Calculated properties

G0W0@ωB97X-D3(BJ)//ωB97X-D3(BJ) predicts that gaseous ZnEt(nPr) (name: ethyl(propyl)zinc) (remark: not checked against measurements) has a binding energy of occupied level 2 counted down from the HOMO, degenerate levels counted once of 10.6 eV, a binding energy of occupied level 3 counted down from the HOMO, degenerate levels counted once of 11.9 eV, a binding energy of occupied level 4 counted down from the HOMO, degenerate levels counted once of 11.9 eV, a binding energy of occupied level 5 counted down from the HOMO, degenerate levels counted once of 12.2 eV, a binding energy of occupied level 6 counted down from the HOMO, degenerate levels counted once of 12.7 eV and a binding energy of occupied level 7 counted down from the HOMO, degenerate levels counted once of 13.6 eV.
G0W0@ωB97X-D3(BJ)//ωB97X-D3(BJ) gives gaseous SnCl3(O2CH) (name: trichloro(formato)tin) (remark: not checked against measurements) a binding energy of occupied level 2 counted down from the HOMO, degenerate levels counted once of 12.3 eV, a binding energy of occupied level 3 counted down from the HOMO, degenerate levels counted once of 12.4 eV, a binding energy of occupied level 4 counted down from the HOMO, degenerate levels counted once of 12.5 eV, a binding energy of occupied level 5 counted down from the HOMO, degenerate levels counted once of 12.7 eV, a binding energy of occupied level 6 counted down from the HOMO, degenerate levels counted once of 13.1 eV and a binding energy of occupied level 7 counted down from the HOMO, degenerate levels counted once of 13.8 eV.